Computed values

crystal	space group	method	energy relative to the composition-weighted average of BaCdOS and BaZnOS in their P63mc forms [meV/atom]
Ba₂ZnCdO₂S₂	Cm	DFT-PBEsol	-0.677